- Sc4NCl5 in C2/m: DFT-r2SCAN reflection dip wavelength λ_dip 650 nm, R at the reflectance dip 32 %
- CaHfAu4 in P4/mmm: DFT-r2SCAN reflection dip wavelength λ_dip 530 nm, R at the reflectance dip 38 %
- Sc4MgC2Te in P-6m2: DFT-r2SCAN reflection dip wavelength λ_dip 390 nm, R at the reflectance dip 28 %
- Er6Zn23Ge in Fm-3m: DFT-r2SCAN reflection dip wavelength λ_dip 480 nm, R at the reflectance dip 55 %
- Sc2Pt9Au in P4/mmm: DFT-r2SCAN reflection dip wavelength λ_dip 700 nm, R at the reflectance dip 53 %
- Ta6RuRh5 in Immm: DFT-r2SCAN reflection dip wavelength λ_dip 720 nm, R at the reflectance dip 48 %
- TiTa2Nb2 in C2/m: DFT-r2SCAN reflection dip wavelength λ_dip 540 nm, R at the reflectance dip 46 %
- Y3IrGa3Ge2 in P-62m: DFT-r2SCAN reflection dip wavelength λ_dip 560 nm, R at the reflectance dip 48 %